First-principles data

Crystal	Symmetry	System	Functional	Remark	net spin moment [μB per atom]
SrEuPd2As2	Imm2	-	HSE06	-	1.1
TaRhCoPt	Pmmm	+1% [001] uniaxial strain, lateral dimensions fixed	PBEsol+SOC	-	0.2
Li7Mn5O12	P2/m	-3% isotropic strain within the (100) plane	HSE06	-	0.5
MoGeO4	I41md	-	HSE06	-	0.3
NpSi2	C2/c	+4.5% isotropic strain within the (001) plane	LDA	-	0.0
LuMn2Sn2	I4/mmm	-	r²SCAN	not the ground state	0.0
CdMnSSe	Pmm2	spins antiparallel between neighbouring (010) planes	r²SCAN	-	0.0
Fe7Mn	Pmmm	-	r²SCAN	-	2.8
MnCo3Pt2Ni2	P-4m2	-	HSE06	-	1.5
CrPt2Al	P4/mmm	-	HSE06	-	0.0
TlFeF6	R-3	-	B3PW91	-	0.6
SrCr2O5	P21/m	-	rMS-RPBEl	-	0.0
Cr2CdC	Cm	up-up-down spin configuration	rVV10	doubtful	0.0
CrPt6Al	P4/mmm	on the lattice of CrPt6In	r²SCAN	-	0.4
URhSn5	P4/mmm	-	HSEsol	-	0.4
Co2Pt4Ni3	C2/m	-	r²SCAN	-	0.9
FeCN2	Cmcm	-	HSEsol	-	0.0
MnNi2Ga3	P4/mmm	-	r²SCAN	not the ground state	0.0
CoPtBr6	C2/m	spins antiparallel between neighbouring (010) planes	r2SCAN+rVV10	-	0.0
RhNiAl	P3m1	-	PBEsol+SOC	doubtful	0.1
CoNi4Au3	Cmmm	-	TASK	-	0.6
Sr4Ti4O11	Amm2	-	v2-sregTM	-	0.1
Sr3HfTiMnO9	P3m1	lattice fixed to that of Ba3HfTiMnO9	mTASK	-	0.2
Mn3Co2PtCu2	Fmm2	-	PBEsol	doubtful	0.0